When a surface O atom (bonded to Ga and In, and to Ta of the adsorbate; 0.4 Å below the adsorbate-free surface's top heavy atom) beside the adsorbed product of the step O-H* + Ta(NtBu)(NEt2)3 → O-Ta(NtBu)(NEt2)2* + HNEt2 on amorphous InGaZnO4 with 6.9 OH per nm² (coverage 0.86 per nm²) is calculated with r²SCAN+rVV10 (remark: one small patch, and a learned potential made the glass; the surface is metastable, as it has a lower form; the product may have lower forms), the bond length O-Ga is 1.96 Å, the bond length O-In is 2.08 Å and the bond length O-Ta (to the adsorbate) is 2.02 Å.